{"compound": "monoclinic Pr2CuSi2", "space_group": "C2/m", "system": "(20-1) face", "method": "r2SCAN", "surface formation energy [J m-2]": 0.88}
{"compound": "orthorhombic YNiAl4", "space_group": "Cmcm", "method": "PBEsol", "V/N [A^3/atom]": 16.9}
{"compound": "triclinic SnV4O12", "space_group": "P-1", "method": "r2SCAN", "V/N [A^3/atom]": 13.5}
{"compound": "rhombohedral Cs2Pd2Sn", "space_group": "R-3m", "method": "r²SCAN+rVV10", "net transport spin polarization along the majority-spin direction [%]": -8, "r.m.s. velocity on the Fermi surface [10⁵ m/s]": 5.48, "minimum plasma energy ħω_p over all directions [eV]": 1.05, "product of bulk resistivity and electron mean free path [10⁻¹⁶ Ω m²]": 23.6, "ρλ along the best axis [10⁻¹⁶ Ω m²]": 16.5, "resistivity scaling figure of merit ρ0 × λ (worst axis) [10⁻¹⁶ Ω m²]": 166.3}
{"compound": "CdBeSe2", "space_group": "Pna21", "method": "perturbation theory (r²SCAN)", "electronic relative permittivity εel provided to AMSET": 6.1}
{"compound": "tetragonal CaZnAl3", "space_group": "I4mm", "method": "phonons alone in r²SCAN, at 300 K", "electron mean free path at 300 K [nm]": 21.4, "intrinsic (phonon-limited) resistivity ρ at 300 K [μΩ cm]": 10.60}
{"compound": "orthorhombic Ba4N2Cl5", "space_group": "Immm", "system": "(013) face", "method": "r²SCAN+rVV10", "surface formation energy [J m-2]": 0.44}
{"compound": "trigonal RbCu3Se2", "space_group": "P-3m1", "method": "HSE06", "calculated smallest direct band-gap energy Eg,dir [eV]": 2.87, "calculated density [g/cc]": 4.14, "energy relative to the most stable decomposition products [meV per atom]": -30}
{"compound": "tetragonal Nb5C4", "space_group": "I4/m", "method": "r2SCAN", "calculated density [g/cc]": 7.66, "cohesive energy of the solid [eV per atom]": 7.62, "DOS at the Fermi level [per eV per atom]": 0.365}
{"compound": "tetragonal Pa3Al", "space_group": "I4/mmm", "method": "isotropic Eliashberg theory in r²SCAN", "r2SCAN superconducting transition temperature from isotropic Eliashberg theory [K]": 0.2}
{"compound": "Ba3V2O8", "space_group": "R-3m", "system": "temperature: 300, mass of: V, mass: 74.9", "method": "Boltzmann equation in r²SCAN, with V's mass set to 74.9", "relative coherence contribution to the lattice thermal conductivity at 300 K (BTE, r2SCAN, one element's mass changed) [%]": 34.00, "four-phonon contribution to the total scattering rate of heat-carrying phonons at 300 K with one element's mass modified (BTE, r2SCAN) [%]": 38.0, "phonon MFP at 50% κL accumulation at 300 K from the r2SCAN BTE with the atomic mass of one element modified [nm]": 2.3, "a-axis lattice thermal conductivity κ_lat at 300 K with mass substitution on one element (r2SCAN, phonon BTE) [W/(m K)]": 0.98, "κL along b at 300 K (r2SCAN, phonon BTE, modified mass for one element) [W/(m K)]": 0.98, "r²SCAN Boltzmann transport lattice thermal conductivity κ_lat along c at 300 K with an artificial mass for one element [W/(m K)]": 1.07}
{"compound": "trigonal GeAs4Se7", "space_group": "P-3m1", "method": "rev-vdW-DF2", "calculated band gap Eg [eV]": 0.25}